crystal & space group & theory & result \\
\hline
Y4InAsTe2 & P2/m & r²SCAN+rVV10 & mean Bader basin volume (Y) 17.0 Å³; mean Bader basin volume (In) 39.8 Å³; mean Bader basin volume (As) 35.5 Å³; mean Bader basin volume (Te) 40.9 Å³ \\
Sr2GdOsO6 & P21/c & r2SCAN meta-GGA & mean Bader basin volume (Sr) 16.6 Å³; mean Bader basin volume (Gd) 14.0 Å³; mean Bader basin volume (Os) 10.7 Å³; mean Bader basin volume (O) 13.8 Å³ \\